Simulation summary

the reaction Hf(cyclo[CCHCHCHCH])Cl3* → HfCl3* + cyclo[CCHCHCHCH]* on Hf/N-terminated HfN(100) was studied in rev-vdW-DF2 (remark: this method missed its lab check), where its E_TS − E_IS, with the adsorbed reactant as initial state equals 2.35 eV.
Within HSE06-D3(BJ)//r2SCAN+rVV10, the etch step (*O)2SiF2 + HF(g) → (*O)SiF3 + *OH (HF breaking the Si-O back bond; once the site has reacted with 1 HF) on SiO2 (amorphous, F coverage 4.1 nm⁻²) (at the silicon atom that originally has 1.56 and 1.57 Å Si-F bonds and 1.60 and 1.60 Å Si-O bonds, losing the 1.60 Å bond, 1.45 nm² per cell) (remark: one edge is a state of the slab's back; one patch of a glass that a learned potential made; one site of one small amorphous model; the surface is metastable, as it has a lower form) is found to have a calculated HOMO–LUMO gap of the thin slab before the step, including surface states of 7.67 eV, a position of the slab's highest filled level prior to reaction, with the vacuum level set to zero of -9.83 eV, an E_LUMO (slab, before reaction, vs. vacuum) of -2.16 eV, a calculated band gap of the thin slab at the transition state, including surface states of 7.69 eV and a calculated HOMO–LUMO gap of the thin slab with the reaction products adsorbed, including surface states of 7.66 eV.
Within HISS + one-dimensional multiphonon theory with HSE06 coupling, a vacancy of O in rutile TiO2 (P42/mnm) (net spin 0 μB at charge +2 and 1 μB at charge +1) (remark: depends on the cell's size; from an extrapolated curve; other routes probably dominate; such values missed their lab check badly, and real capture can be far faster) is found to have an electron trapping cross-section at 300 K, direct multiphonon mechanism, trap charge +2 before capture of 1.6e-15 cm².
Within LAK on r2SCAN geometries, an O atom (bonded to 3 In; 2.84 Å from the defect) at an O vacancy with one H 2.9 Å away (charge -1; as H on metal; the missing O was bonded to 2 In, 1 Ga and 1 Zn; the metals nearest to the vacant site are In at 1.4 Å, Ga at 1.7 Å, In at 2.5 Å, Zn at 2.5 Å and In at 3.6 Å) in amorphous oxide with a metal composition of In:Ga:Zn = 3:1:1 (remark: such values missed their lab check; a learned potential made the glass; metals trap two of the electrons, and in HSE06 such forms are almost never as stable as charge +1) is found to have a C_Q (e²qQ/h) of ¹⁷O of 4.92 MHz.
Ar in an interstitial position (Ar_i) in α-Bi2Se3 was studied in r2SCAN+rVV10 (remark: the guest may have taken a host atom's site), where its d_min(Ar–Bi), q = +2 equals 3.32 angstrom.
Within harmonic transition-state theory on rev-vdW-DF2, the reaction Mo(CH2CHCH2)Cp(CO)2* → Mo(CH2CHCH2)Cp(CO)* + CO* on Mo(110) precovered with 9.1 CO per nm² (in-plane cell area 1.75 nm²) (remark: this method missed its lab check on clean surfaces' barriers; may be too fast, as any rise to the separated fragments isn't counted) is found to have a log₁₀ of the forward rate constant k_f (s⁻¹) at 200 °C of -2.7, a log₁₀ of the forward rate constant k_f (s⁻¹) at 300 °C of 0.2 and a log₁₀ of the forward rate constant k_f (s⁻¹) at 400 °C of 2.2.
an intermediate of the gas-phase ligand exchange Pt(CH3)3Cp + AlCl3 → Pt(CH3)3Cl + AlCpCl2 (S = 0, new bonds formed and old bonds not yet broken) was studied in PW6B95-D3(BJ)//ωB97X-D3(BJ) (remark: not checked against measurements), where its H_rel (298 K, separated reactants as zero) equals -93.5 kJ/mol.
An Ag atom occupying a Hf lattice site (AgHf) in HfZrO4 (Pc, no. 7) (polar orthorhombic phase, Hf and Zr in alternate (001) planes, charge 0, spin 1/2, about C1 symmetry, nucleus: O with 1 Ag at 2.06 Å, 2 Zr at 2.15 to 2.31 Å and 1 Hf at 2.19 Å, 2.64 Å from the atom with the most spin) was studied in r2SCAN on HSE06 geometries (remark: in a test radical the isotropic part was over 25% off the all-electron value), where its Fermi contact hyperfine coupling a_iso of ¹⁷O equals -5.50 MHz and its electron–nuclear dipolar coupling constant T for ¹⁷O (A∥ = A_iso + 2T) equals -3.11 MHz.
the protolytic elimination of HBr from WBr5 + H2O2 to form W(OOH)Br4 in the gas phase was studied in PBE0-D3(BJ)//ωB97X-D3(BJ) (remark: the same calculation in ωB97M-V missed its lab check on transition metals' reaction enthalpies; strong spin-orbit coupling is left out), where its enthalpy change of the reaction at 298 K equals -14.3 kJ/mol.
Within r²SCAN, heavily doped GaSb (F-43m) with 1.56% substitution of Ga by Sn ([Sn] = 2.7×10²⁰ cm⁻³) (periodic dopants (q = 0), undoped r2SCAN+rVV10 cell) (remark: the same calculation in HSE06 missed its lab check) is found to have a change in optical m* on switching on spin-orbit coupling for the pristine host in the rigid-band approximation (RBA) at the same n-type carrier density of 1 %.
Within GGA-PBEsol, the Ca4Hf3O10 member of the Ruddlesden-Popper homologous series (monodomain epitaxial (001) film, misfit strain 0%, P21/c symmetry, a ≤ b in the ideal RP setting, at 0 K and constant strain) (remark: not checked against measurements; the Ruddlesden-Popper cell can't hold tilts that may lower it) is found to have a mean static dielectric constant ε_0 of 24.6, a through-thickness static relative permittivity of 23.9, an ε_a(0) of 24.9, a static κ along the b axis of 24.9 and a total (ionic + electronic) dielectric constant in the c direction of 23.9.
An O atom (bonded to 2 In and 2 Zn; 3.82 Å from the defect) at an O vacancy (charge 0; the missing O was bonded to 1 In and 2 Zn; nearest metals Zn at 1.6 Å, Zn at 1.6 Å, In at 1.9 Å, Zn at 3.3 Å and Zn at 3.4 Å) in amorphous In-Zn mixed oxide with a molar In-to-Zn ratio of 1:2 was studied in r²SCAN (remark: not checked against measurements; a learned potential made the glass; with the core hole its sign may differ), where its initial-state O 1s core-level shift (CLS) from the mean O binding energy in the defect-free film equals -0.22 eV and its change in the atom's initial-state O 1s binding energy on introducing the defect equals 0.00 eV.